Computed values

Formula & Space group & Case & Method & Remark & Result \\
\hline
HfZrAl5Si & Imm2 & (001) surface & r²SCAN & - & surface energy 1.65 J/m² \\
AlSbSe & Pm & - & r2SCAN+rVV10 & - & volume 29.4 Å³ per atom \\
alpha-molybdenum monoboride & - & wavelength: 1240, thickness: 10 & r²SCAN & - & least plasma energy over polarisations 4.78 eV; ratio of the second-greatest to the greatest of the three principal plasma energies 1; reflectance at 1240 nm 75 %; plasmonic quality −ε1/ε2 at 1240 nm 0.33; lightness L* 84; redness a* -1 \\
Cu$_2$NiO$_2$ & C2/c & - & r2SCAN+U & - & largest atomic moment 1.58 μB; magnetisation 0.00 T; lead of parallel spins over the best other order -2 meV per magnetic atom \\
Sn3WO6 & P21/m & - & HSE06 & - & net magnetic moment 0.00 μB per atom \\
silicon disulfide & I2$_1$3 & - & r²SCAN & - & bulk modulus 13 GPa \\
NaAlGe$_5$ & P1 & - & r2SCAN+rVV10 & - & density 4.34 g/cm³; energy above competing phases 61 meV/atom; cohesive energy 3.65 eV/atom \\
alpha-NaVO$_2$ & - & - & r²SCAN & - & shear modulus 85 GPa; Young's modulus 208 GPa \\
(100) chlorine monofluoride surface & I4mm & - & r2SCAN+rVV10 & perhaps lowered by a distortion & surface energy 0.01 J/m² \\
Cu2AlRhO4 & P-3m1 & - & r2SCAN+U & - & volume 10.8 Å³ per atom \\
LuPaO$_4$ & R$\bar{3}$m & - & r²SCAN & - & calculated least direct gap 3.53 eV \\
Y$_2$ThSi$_{12}$O$_4$ & R$\bar{3}$m & - & r²SCAN & - & formation energy -1.39 eV per atom \\
ZnGa$_2$GeP$_4$ & I$\bar{4}$2m & temperature: 300 & PBEsol & - & lattice thermal conductivity in its best direction at 300 K by the Boltzmann equation in PBEsol 57.15 W/(m K); mean lattice thermal conductivity with one isotope of each element at 300 K by the Boltzmann equation in PBEsol 62.30 W/(m K); share of the heat-carrying phonons' scattering that is by four-phonon collisions at 300 K by the Boltzmann equation in PBEsol 14.3 %; free path beyond which half of the heat is carried at 300 K by the Boltzmann equation in PBEsol 581.8 nm; lattice thermal conductivity along a at 300 K by the Boltzmann equation in PBEsol 57.15 W/(m K); lattice thermal conductivity along b at 300 K by the Boltzmann equation in PBEsol 57.15 W/(m K) \\
Be$_4$AgCu$_5$ & P4mm & - & r²SCAN & - & shear modulus 69 GPa; Young's modulus 180 GPa \\
HfNb$_4$O$_8$ & P6$_3$/mmc & - & HSE06 & - & electronic permittivity 8.89; lowest optical vibration at Γ 87 cm⁻¹; highest vibration at Γ, with the longitudinal shift 732 cm⁻¹ \\
Zr$_7$N$_6$H$_2$ & R$\bar{3}$m & - & PBEsol & - & logarithmic mean energy of the phonons that couple 32.3 meV; London penetration depth without defects 42 nm; coherence length without defects 197 nm; spread of the superconducting gap over the Fermi surface 43 %; product of λ and the phonons' mean square energy 1076 meV² \\
(02$\bar{2}$1) GdAu$_3$O$_6$ surface & R$\bar{3}$ & - & r²SCAN & - & surface energy 0.96 J/m² \\
CaPrCo4P4 & P4/mmm & - & r²SCAN & 4f moments left out & largest atomic moment 0.79 μB; magnetisation 0.25 T; size of the spin polarisation at Fermi level 8 %; lead of parallel spins over the best other order 10 meV per magnetic atom \\
Ga$_4$Ge$_3$SiO$_8$N$_4$ & P2 & temperature: 300, bands: hse06, carriers: electrons, doping: 19 & r2SCAN's bands fitted to HSE06's (with spin-orbit coupling) & - & band gap of the bands used, in HSE06 with spin-orbit coupling 4.02 eV \\
Sr3V2MoO9 & P4/mmm & - & r2SCAN, for the best-conducting or the mean polarisation & - & energy of the lowest plasmon for the best-conducting or the mean polarisation 1.84 eV \\
ThRu$_4$Sb$_2$As$_{10}$ & C2/m & - & r²SCAN & - & shear modulus 88 GPa; Young's modulus 216 GPa \\
LiAgGaAlO$_4$ & Pc & - & HSE06 & - & calculated least direct gap 3.22 eV \\
CsHf$_3$Bi$_4$Sb & P6/mmm & - & r²SCAN & - & volume 33.7 Å³ per atom \\
(131) Ag$_3$In$_8$Ga surface & C2 & - & PBEsol & - & surface energy 0.65 J/m² \\